reaction Co(tmeda)Cl2* → Co(CH3N(CH2)CH2CH2N(CH3)CH3)Cl2* + H* on Si-terminated CoSi2(111) precovered with 8.1 H per nm², 1.49 nm² cell, tmeda: tetramethylethylenediamine | harmonic transition-state theory on rev-vdW-DF2 (remark: this method missed its lab check on clean surfaces' barriers; an adsorbed state may be short-lived; it may split as it lands; the layer has a lower arrangement that the search missed; the barrier may be far too high, as the path may not begin at the reactant's lowest pose; may be too fast, as any rise to the separated fragments isn't counted) | log10(kf/s⁻¹) at 200 °C: -9.8 | log10(kf/s⁻¹) at 300 °C: -5.6 | log10(kf/s⁻¹) at 400 °C: -2.7
splitting of surface-bound CH3CH(CH3)OH into surface-bound CH3CH(CH3)O and one hydrogen adatom on ruthenium (0001) precovered with methylcyclopentadienyl at an areal density of 1.9 nm⁻², slab cell with a surface area of 1.59 nm² | harmonic transition-state theory on RPBE//rev-vdW-DF2 (remark: may be too fast, as any rise to the separated fragments isn't counted; the reactant is unbound in this method, so this means little) | log10(kf/s⁻¹) at 200 °C: 7.1 | log10(kf/s⁻¹) at 300 °C: 8.1 | log10(kf/s⁻¹) at 400 °C: 8.8
CF3CHO(ads) → CF3CO(ads) + H(ads) on the Rh(100) surface | harmonic transition-state theory on optB88-vdW//rev-vdW-DF2 (remark: the same calculation in rev-vdW-DF2 missed its lab check on barriers) | log10(kf/s⁻¹) at 200 °C: 12.4 | log10(kf/s⁻¹) at 300 °C: 12.5 | log10(kf/s⁻¹) at 400 °C: 12.6 | log10 kb (s⁻¹ per site, unit coverages) at 300 °C: 5.9 | log10 of the fraction of gas-phase collisions with the surface that lead to reaction at 300 °C: 0.0
CHCCHCHCCH2C(ads) → CCH2CCHCHCC(ads) + H(ads) on the Ir(100) surface | harmonic transition-state theory on r2SCAN+rVV10//rev-vdW-DF2 (remark: the same calculation in rev-vdW-DF2 missed its lab check on barriers) | log10(kf/s⁻¹) at 200 °C: 4.2 | log10(kf/s⁻¹) at 300 °C: 5.8 | log10(kf/s⁻¹) at 400 °C: 6.9 | log10 kb (s⁻¹ per site, unit coverages) at 300 °C: 6.2
loss of one I atom from adsorbed MoI4 to the Mo(110) surface, leaving MoI3* and I*, at a silicon precoverage of 10.7 atoms per nm², slab cell with a surface area of 1.12 nm² | harmonic transition-state theory on r2SCAN+rVV10//rev-vdW-DF2 (remark: the same calculation in rev-vdW-DF2 missed its lab check on clean surfaces' barriers; an adsorbed state may be short-lived; may be too fast, as any rise to the separated fragments isn't counted) | log10(kf/s⁻¹) at 200 °C: 12.1 | log10(kf/s⁻¹) at 300 °C: 12.2 | log10(kf/s⁻¹) at 400 °C: 12.2
SiCl4* dissociating to SiCl3* + Cl* on Co/Si-terminated CoSi(100) at 2.6 acac/nm², 1.56 nm² cell, acac: acetylacetonate | harmonic transition-state theory on RPBE//rev-vdW-DF2 (remark: may be too fast, as any rise to the separated fragments isn't counted; the reactant is unbound in this method, so this means little) | log10(kf/s⁻¹) at 200 °C: -8.8 | log10(kf/s⁻¹) at 300 °C: -5.0 | log10(kf/s⁻¹) at 400 °C: -2.3
reaction Hf(cyclo[CCHCHCHCH])CpCl* → Hf(cyclo[CCHCHCHCH])Cl* + (Cp)* on Hf/N-terminated HfN(100) | harmonic transition-state theory on RPBE//rev-vdW-DF2 | log10(kf/s⁻¹) at 200 °C: 1.8 | log10(kf/s⁻¹) at 300 °C: 3.7 | log10(kf/s⁻¹) at 400 °C: 5.0 | log10 kb (s⁻¹ per site, unit coverages) at 300 °C: 3.4
the reaction Ni(CH2CHCH2)2* → Ni(CH2CHCH2)(CH2CHCH)* + H* on Ni-terminated δ-Ni2Si(100) (axes b < a < c) | harmonic transition-state theory on RPBE//rev-vdW-DF2 | log10(kf/s⁻¹) at 200 °C: 5.5 | log10(kf/s⁻¹) at 300 °C: 6.8 | log10(kf/s⁻¹) at 400 °C: 7.7
CH3C(C)CH* → CH2C(C)CH* + H*, Al/Cu-terminated θ-CuAl2(101) | harmonic transition-state theory on r2SCAN+rVV10//rev-vdW-DF2 (remark: the same calculation in rev-vdW-DF2 missed its lab check on barriers) | log10(kf/s⁻¹) at 200 °C: -0.9 | log10(kf/s⁻¹) at 300 °C: 1.5 | log10(kf/s⁻¹) at 400 °C: 3.2 | log10 kb (s⁻¹ per site, unit coverages) at 300 °C: 4.5
the reaction HN(CH3)2* → N(CH3)2* + H* on Mo/Si-terminated tetragonal MoSi2(110) | harmonic transition-state theory on RPBE//rev-vdW-DF2 | log10(kf/s⁻¹) at 200 °C: 0.6 | log10(kf/s⁻¹) at 300 °C: 2.9 | log10(kf/s⁻¹) at 400 °C: 4.5 | log10 kb (s⁻¹ per site, unit coverages) at 300 °C: 3.5 | log10 of the fraction of gas-phase collisions with the surface that lead to reaction at 300 °C: -10.6
reaction Sc(Me-amd)Cp2* → Sc(CH3NC(CH3)NCH2)Cp2* + H* on Al/Sc-terminated Al3Sc(111) precovered with 2.5 CH3CH(CH2)CH3 per nm², 2.03 nm² cell, Me-amd: N,N'-dimethylacetamidinate | harmonic transition-state theory on RPBE//rev-vdW-DF2 (remark: may be too fast, as any rise to the separated fragments isn't counted; the reactant is unbound in this method, so this means little) | log10(kf/s⁻¹) at 200 °C: -1.1 | log10(kf/s⁻¹) at 300 °C: 1.3 | log10(kf/s⁻¹) at 400 °C: 3.0
reaction Ni(iPr-amd)2* → Ni(iPr-amd)* + iPr-amd* on Al/Ni-terminated NiAl(110), iPr-amd: N,N'-diisopropylacetamidinate | harmonic transition-state theory on optB88-vdW//rev-vdW-DF2 (remark: the same calculation in rev-vdW-DF2 missed its lab check on barriers) | log10(kf/s⁻¹) at 200 °C: 11.0 | log10(kf/s⁻¹) at 300 °C: 11.3 | log10(kf/s⁻¹) at 400 °C: 11.6 | log10 kb (s⁻¹ per site, unit coverages) at 300 °C: -1.8
Al(acac)(CH3)* → Al(CH3)* + acac* on the Al/Ru-terminated RuAl(110) surface, acac: acetylacetonate | harmonic transition-state theory on optB88-vdW//rev-vdW-DF2 (remark: the same calculation in rev-vdW-DF2 missed its lab check on barriers; DFT didn't follow the whole path) | log10(kf/s⁻¹) at 200 °C: 6.2 | log10(kf/s⁻¹) at 300 °C: 7.6 | log10(kf/s⁻¹) at 400 °C: 8.6 | log10 kb (s⁻¹ per site, unit coverages) at 300 °C: 11.8
dissociation of adsorbed CH3OH to adsorbed CH3O and H on Sc/Si-terminated ScSi(010) (unit cell with c < a < b) | harmonic transition-state theory on RPBE//rev-vdW-DF2 | log10(kf/s⁻¹) at 200 °C: 8.3 | log10(kf/s⁻¹) at 300 °C: 9.0 | log10(kf/s⁻¹) at 400 °C: 9.5 | log10 kb (s⁻¹ per site, unit coverages) at 300 °C: -2.6 | log10 of the fraction of gas-phase collisions with the surface that lead to reaction at 300 °C: -3.1
the reaction CH3N* → CH2N* + H* on Al/Cu-terminated η2-CuAl(001) (axes b < c < a) | harmonic transition-state theory on rev-vdW-DF2 (remark: this method missed its lab check on barriers) | log10(kf/s⁻¹) at 200 °C: 9.6 | log10(kf/s⁻¹) at 300 °C: 10.1 | log10(kf/s⁻¹) at 400 °C: 10.4 | log10 kb (s⁻¹ per site, unit coverages) at 300 °C: 11.1
the reaction SiH2I2* → SiHI2* + H* on Si-terminated TaSi2(10-12) precovered with 15.7 F per nm², 1.53 nm² cell | harmonic transition-state theory on rev-vdW-DF2 (remark: this method missed its lab check on clean surfaces' barriers; the surface itself rearranges; it may split as it lands; the layer has a lower arrangement that the search missed; the layer rearranges into a lower form than its reference; the search may have missed a lower arrangement of the layer; may include a further rebuilding of the surface) | log10(kf/s⁻¹) at 200 °C: 0.0 | log10(kf/s⁻¹) at 300 °C: 2.1 | log10(kf/s⁻¹) at 400 °C: 3.6